amorphous Al2O3 with 7.2 OH per nm², surface Al atom (bonded to 5 O, and to O of the adsorbate; 1.9 Å below the adsorbate-free surface's top heavy atom) beside intact adsorbed HCOOH, coverage 0.90 per nm²; HSE06 ΔSCF on r2SCAN+rVV10 geometries (remark: one small patch, and a learned potential made the glass; the surface is metastable, as it has a lower form; at best metastable, as a reacted form is lower); Al 2p3/2 core-level shift with respect to the substrate line 0.92 eV